DFT results

Tl₂PtCl₆(111) with a Cu(111) overlayer by r²SCAN+rVV10 (remark: this method failed a lab check: work of separation) => work of separation 1.11 J/m²
ScPtSb(100) with a Mg(0001) overlayer, lattice match 3 by r²SCAN+rVV10 (remark: this method failed a lab check: work of separation) => work of separation 1.60 J/m²
Cu(111) with a Bi₃Se₄(0001) overlayer by r²SCAN+rVV10 => work of separation 1.07 J/m², shortest distance across 2.53 Å, contact potential -0.140 eV
film of Ni(001) on B₂O₃(011̄1) by r²SCAN+rVV10 (remark: this method failed a lab check: a work of adhesion's change between two substrates) => work of separation 0.610 J/m², work of adhesion (at most twice the metal's surface energy) 0.607 J/m², contact angle 142 degrees
Fm-3m Cu(100) on R-3m Ba2NF(10-14) by r²SCAN+rVV10 (remark: this method failed a lab check: work of separation) => work of separation 1.22 J/m²
Cmcm CrB(010) on Pa-3 CuS2(100) by r²SCAN+rVV10 => work of separation 3.60 J/m², shortest distance across 1.99 Å, contact potential -1.00 eV
hexagonal La(0001) with a TaN(101̄0) [P6̄2m] overlayer by r²SCAN+rVV10 => work of separation 3.62 J/m², shortest distance across 2.25 Å, contact potential 1.39 eV
Fm-3m Pt(111) on P63/mmc TaS2(0001) by r²SCAN+rVV10 => work of separation 1.53 J/m², shortest distance across 2.26 Å, contact potential -0.250 eV
Ag₂GeS₃(110) with a hexagonal CdS(101̄0) overlayer, lattice match 3 by r²SCAN+rVV10 => work of separation 0.537 J/m², shortest distance across 2.29 Å, interface dipole -0.181 eV
MoB(001) with a CrB(010) overlayer, lattice match 2 by r²SCAN+rVV10 => work of separation 5.64 J/m², shortest distance across 1.89 Å, contact potential -0.174 eV
Be₂C(111) with a Sr₂NI(0001) overlayer by r²SCAN+rVV10 => work of separation 0.212 J/m², shortest distance across 3.01 Å, interface dipole 0.138 eV
Fd-3m LiZn(110) on Fm-3m Cu(110), fit 2 by r²SCAN+rVV10 => work of separation 2.71 J/m², shortest distance across 2.44 Å, contact potential -0.825 eV
Pm-3m NdHg(110) on P-3m1 ZrSe2(0001) by r²SCAN+rVV10 (remark: this method failed a lab check: work of separation) => work of separation 1.41 J/m²
Fe(110) with a Cr(110) overlayer by r²SCAN+rVV10 => work of separation 5.65 J/m², shortest distance across 2.52 Å, contact potential 0.00956 eV
HfMo₂(110) with a Pd₁₆S₇(110) overlayer by r²SCAN+rVV10 => work of separation 4.35 J/m², shortest distance across 2.37 Å, contact potential 0.983 eV
Fm-3m LaSe(100) on Fm-3m TiC(100) by r²SCAN+rVV10 => work of separation 1.43 J/m², shortest distance across 2.75 Å, contact potential -2.28 eV
Ir₃Si₄(100) with a Sn(110) overlayer, lattice match 2 by r²SCAN+rVV10 => work of separation 2.26 J/m², shortest distance across 2.73 Å, contact potential -0.232 eV
Tl(0001) on Bi2O3(−101) (bismite structure) by r²SCAN+rVV10 (remark: this method failed a lab check: a work of adhesion's change between two substrates) => work of separation 0.430 J/m², work of adhesion (at most twice the metal's surface energy) 0.434 J/m², contact angle 94.3 degrees
Cu(111) with a Sb(0001) overlayer by r²SCAN+rVV10 => work of separation 1.41 J/m², shortest distance across 2.66 Å, contact potential -0.582 eV
ferroelectric orthorhombic HfO₂(100) with a NaHF₂(011̄2) overlayer by r²SCAN+rVV10 => work of separation 0.776 J/m², shortest distance across 2.16 Å, interface dipole -2.52 eV
YH₂(111) with a ScRh₃(111) overlayer by r²SCAN+rVV10 => work of separation 2.65 J/m², shortest distance across 1.70 Å, contact potential 1.38 eV
Hf₂N₂S(0001) with an In₄Sn₃O₁₂(011̄) overlayer by r²SCAN+rVV10 => work of separation 2.50 J/m², shortest distance across 2.06 Å, interface dipole 0.0420 eV
TiSi₂(010) [Fddd] with a LiGa(110) overlayer, lattice match 3 by r²SCAN+rVV10 => work of separation 1.69 J/m², shortest distance across 2.38 Å, contact potential -0.662 eV
Bi₄Si₃O₁₂(100) with a body-centered cubic W(100) overlayer by r²SCAN+rVV10 (remark: this method failed a lab check: work of separation) => work of separation 2.46 J/m²
MgB₇(010) with an Au(100) overlayer, lattice match 4 by r²SCAN+rVV10 (remark: this method failed a lab check: work of separation) => work of separation 2.67 J/m²
BAs(110) with a Zn₂SnO₄(010) [spinel (110)] overlayer by r²SCAN+rVV10 => work of separation 2.69 J/m², shortest distance across 1.40 Å, interface dipole -0.970 eV
I4/mmm Mn2Au(001) on P213 RuGe(100) by r²SCAN+rVV10 (remark: this method failed a lab check: work of separation) => work of separation 3.66 J/m²
Sr₂SnS₄(100) with a LuPd(110) overlayer, lattice match 2 by r²SCAN+rVV10 (remark: this method failed a lab check: work of separation) => work of separation 1.78 J/m²
fcc Co(111) with a Ti₅Si₃(0001) overlayer by r²SCAN+rVV10 => work of separation 4.29 J/m², shortest distance across 2.27 Å, contact potential -0.778 eV
CdTe(110) with a NaI(100) overlayer by r²SCAN+rVV10 => work of separation 0.255 J/m², shortest distance across 3.17 Å, interface dipole -0.579 eV
film of RuAl(110) on MgO(110) by r²SCAN+rVV10 (remark: this method failed a lab check: a work of adhesion's change between two substrates) => work of separation 2.23 J/m², work of adhesion (at most twice the metal's surface energy) 2.23 J/m², contact angle 100 degrees
TaGe₂(0001) with an Au(111) overlayer by r²SCAN+rVV10 => work of separation 2.32 J/m², shortest distance across 2.74 Å, contact potential 0.776 eV